* Hf3CP (space group Cmcm): r²SCAN Hf–C nearest-neighbor distance 2.25 Å, Hf–P nearest-neighbor distance 2.61 Å
* Pb2MnNpO6 (space group P21/c): r2SCAN+U Np–O nearest-neighbor distance 2.07 Å, Mn–O nearest-neighbor distance 2.14 Å, Pb–O nearest-neighbor distance 2.50 Å
* Sr2Ag2TeSF2 (space group P4mm): r²SCAN Sr–F nearest-neighbor distance 2.48 Å, Ag–S nearest-neighbor distance 2.71 Å, Ag–Te nearest-neighbor distance 2.89 Å
* tetragonal FeRh<sub>4</sub>CuIn<sub>2</sub> (space group P4/mmm): r²SCAN Fe–Rh nearest-neighbor distance 2.67 Å, Rh–In nearest-neighbor distance 2.67 Å, Rh–Cu nearest-neighbor distance 2.69 Å
* LaRu2C2 (space group Fddd): r²SCAN Ru–C nearest-neighbor distance 2.04 Å, La–C nearest-neighbor distance 2.91 Å
* monoclinic AcP<sub>2</sub> (space group Cc): r2SCAN+rVV10 first-neighbor distance r(P–P) 2.19 Å, Ac–P nearest-neighbor distance 3.04 Å
* orthorhombic La<sub>4</sub>AuZn (space group Pnma): r²SCAN La–Au nearest-neighbor distance 2.96 Å, La–Zn nearest-neighbor distance 2.97 Å
* Sr2Rh4Sn3Ge (space group P-4m2): r²SCAN Rh–Ge nearest-neighbor distance 2.59 Å, Rh–Sn nearest-neighbor distance 2.59 Å, Sr–Sn nearest-neighbor distance 3.44 Å
* orthorhombic LaRh<sub>2</sub>In<sub>4</sub> (space group Pnma): r²SCAN Rh–In nearest-neighbor distance 2.71 Å, La–In nearest-neighbor distance 3.26 Å
* tetragonal Ti<sub>4</sub>MoN<sub>4</sub> (space group I4/m): r²SCAN Ti–N nearest-neighbor distance 2.07 Å, Mo–N nearest-neighbor distance 2.14 Å
* orthorhombic C<sub>9</sub>H<sub>7</sub>FN<sub>2</sub>O (space group P2<sub>1</sub>2<sub>1</sub>2<sub>1</sub>): r2SCAN+rVV10 H–O nearest-neighbor distance 1.00 Å, H–N nearest-neighbor distance 1.02 Å, C–H nearest-neighbor distance 1.08 Å, C–N nearest-neighbor distance 1.34 Å, first-neighbor distance r(N–N) 1.34 Å, C–O nearest-neighbor distance 1.35 Å
* NaLiBr2 (space group I-42d): r2SCAN+rVV10 Li–Br nearest-neighbor distance 2.52 Å, Na–Br nearest-neighbor distance 2.81 Å